First-principles data

1. orthorhombic CoF$_2$MnO$_2$ (Cmmm): DFT (r2SCAN) (remark: not the ground state; doubtful: it includes the strain energy of another functional's geometry) ΔH$_f$ -1.99 eV per atom
2. rhombohedral C$_5$HfSi$_4$ (R3m): DFT-PBEsol ΔH$_f$ -0.14 eV per atom
3. tetragonal NiPd$_4$Pt$_5$ (P4/mmm): PET-OMat-S (machine-learned potential) ΔH$_f$ -0.06 eV per atom
4. cubic Ni$_4$ScZn (F-43m): DFT-PBEsol ΔH$_f$ -0.42 eV per atom
5. MoRhNi2 (P4/mmm): DFT-PBEsol ΔH$_f$ -0.05 eV per atom
6. tetragonal CrCuGa$_2$Hf$_2$Ir$_2$ (P-4m2): MACE-MPA-0 (machine-learned potential) ΔH$_f$ -0.51 eV per atom
7. tetragonal BiCsNa$_2$Se$_4$ (I-42m): SCAN+rVV10 ΔH$_f$ -0.79 eV per atom
8. tetragonal Ca$_3$Cl$_2$Fe$_2$O$_5$ (I4/mmm): WC (remark: doubtful: it includes the strain energy of another functional's geometry) ΔH$_f$ -2.40 eV per atom
9. monoclinic Co$_4$Ge$_4$TaV$_3$ (Pm): N12 ΔH$_f$ -0.54 eV per atom
10. trigonal AlB$_2$N$_2$Sb (P3m1): DFT (r2SCAN) ΔH$_f$ -0.03 eV per atom
11. CrCo7 (P-6m2): MACE-MPA-0 (machine-learned potential) ΔH$_f$ 0.04 eV per atom
12. cubic LiRh$_7$ (Fm-3m): BLYP ΔH$_f$ -0.12 eV per atom
13. CuPtNi2Al2 (Amm2): DFT (LDA) (remark: doubtful: it includes the strain energy of another functional's geometry) ΔH$_f$ -0.53 eV per atom
14. HfPd4Al3 (R-3m): PET-OMAD-S (machine-learned potential) ΔH$_f$ -0.84 eV per atom
15. TaAu6Ni2 (C2/m): DFT-PBEsol ΔH$_f$ -0.05 eV per atom
16. tetragonal CdMg$_2$Sc (I4/mmm): DFT-PBEsol ΔH$_f$ -0.15 eV per atom